We ran PET-OMAD-S (machine-learned potential) on SnGeSe3S [Pm] (remark: doubtful: it includes the strain energy of another functional's geometry) and found that its energy of mixing from SnGeSe4 and SnGeS4 in the P2/m structure is 11.55 meV/atom. When ordered Sn₀.₅Ge₀.₅SeS [P2/m] is calculated with optB88-vdW, the energy of mixing from SnGeSe4 and SnGeS4 in the P2/m structure is 0.366 meV/atom.